* ordered In0.25Ga0.75Te (R3m): rev-vdW-DF2 D(E) averaged from about 0.2 eV below to about 0.2 eV above E_F 0.028 states/eV per atom
* RbZnSeH (R-3m): LDA ΔE_f -0.69 eV atom⁻¹
* Na2Hg2CaBi2 (R-3m), (0001) in-plane biaxial strain of +2%: r2SCAN+SOC D(E) averaged from about 0.2 eV below to about 0.2 eV above E_F 0.346 states/eV per atom
* Hf2CoIr2NiAl2 (P-4m2): PBEsol single-crystal elastic constant C13 176.9 GPa, single-crystal elastic constant C33 253.7 GPa, single-crystal elastic constant C44 96.75 GPa, highest spin magnetic moment among all atomic sites 1.020 μ_B, Poisson's ratio (Voigt–Reuss–Hill average) 0.352, polycrystalline longitudinal sound velocity 4.753 km s⁻¹
* GaBAs2 (R3m): PBEsol bulk modulus B_0 92 GPa
* La4SnSe3 (I4/mmm), under uniaxial strain of -1.5% in the [110] direction: r2SCAN calculated band gap 0.00 eV
* CuBSSe (Cc), under an applied pressure of 12 GPa: HSE06 maximum first-shell Se–neighbour separation r_max 2.024 Å, volume change -8.848 %
* Sc3Rh2Pt (P4/mmm), (001) in-plane biaxial strain of -3%: PET-OMAD-S (machine-learned potential) E_strain 9.555 meV atom⁻¹, mean in-plane stress (negative in compression) -3.434 GPa
* Sn2VMo2Se10 (P-3m1): rVV10 a-axis lattice constant 3.654 Å, unit-cell edge length c 30.53 Å, density 5.975 g cm⁻³, average nearest-neighbor distance ⟨d_NN⟩ 2.649 Å
* MgCd3Ti4Bi4 (Amm2): PET-OMat-S (machine-learned potential) bulk modulus B_0 59 GPa
* La2Pd3CuGa4 (P-4m2), under uniaxial strain of -2.4% in the [100] direction: PBEsol calculated band gap 0.00 eV
* Hf3FeCo2 (P-3m1): PBEsol total magnetic moment per atom 0.30 μB/atom